First-principles data

Q: What does r2SCAN+rVV10 give for a surface Ir atom (bonded to 9 Ir, and to Mo of the adsorbate; 0.1 Å above the adsorbate-free surface's top heavy atom) beside reacted MoOCl4 (split into Cl3MoO (on Ir) and Cl (on Ir)) on bare Ir(111) slab (coverage 0.98 × 10¹⁴ cm⁻²) (remark: other products may be lower)?
A: The lower end of the Ir–Ir bond-length range is 2.62 Å, the maximum Ir–Ir bond length is 2.86 Å and the length of the Ir-Mo bond to the adsorbed species is 2.39 Å.